Simulation summary

r2SCAN run on Zr4SnC2S (P-6m2) finished: enthalpy of formation = -1.2 eV atom⁻¹
r2SCAN+rVV10 run on monoclinic Sn2Cd2Sb3As (C2, #5) finished: enthalpy of formation = -0.1 eV atom⁻¹